Simulation summary

titanium mononitride in Fm-3m, ordered alloy with Fe on 1 of 8 Ti sites, neutral Ti7FeN8 cell of symmetry Fm-3m by r2SCAN meta-GGA -> average lattice parameter a referred to the host unit cell 4.231 Å, atomic magnetic moment of iron 3.41 μ_B